crystal  space group  system  method  E_form [eV atom⁻¹]
BaTi₂O₅  C2  -  r²SCAN  -3.39
Mg₀.₅Mn₀.₅V₂O₆  C2/m  random substitutional alloy  r²SCAN+U  -2.43
Mn₀.₇₅Ni₀.₂₅TiO₃  R3̄  random substitutional alloy  r²SCAN+U  -2.75
BiAuCl₄  C2/c  -  r²SCAN+rVV10  -0.85
trigonal Cr₅S₆  -  -  r²SCAN  -0.98
Cu₂Zn₀.₂₅Fe₀.₇₅SnS₄  I4̄2m  random substitutional alloy  r²SCAN  -0.50
GdSc₀.₁₂₅Ti₀.₈₇₅O₃  Pnma  random substitutional alloy  r²SCAN+U  -3.59
Co₀.₅₀₈Ni₀.₄₉₂  Fm3̄m  random substitutional alloy  r²SCAN  0.01
Y₂Mo₀.₅Mn₁.₅O₇  Fd3̄m  random substitutional alloy  r²SCAN+U  -2.93
double perovskite La₂MgRhO₆  -  -  r²SCAN  -2.79
Ba₃ZnSb₂O₉  P6₃/mmc  -  r²SCAN  -2.32
Y₈C₃O  R3̄m  -  r²SCAN+rVV10  -0.85